Calculated properties

Within HSE, cubic Cs3TeH (space group Pm-3m, #221) is found to have a density ρ of 4.205 g/cm3, a mean nearest-neighbour (NN) spacing of 3.209 Å, a lattice parameter a of 5.927 Å and an average distance from the Cs site to its 2 nearest neighbors of 2.964 Å.
Co4SiGe (space group Imma) was studied in GGA-PBEsol, where its density ρ equals 8.150 g/cm3, its mean nearest-neighbour (NN) spacing equals 2.278 Å, its lattice parameter a equals 4.874 Å, its b equals 4.879 Å, its lattice constant c equals 11.53 Å and its d_avg (Co site to first-shell neighbours) equals 2.438 Å.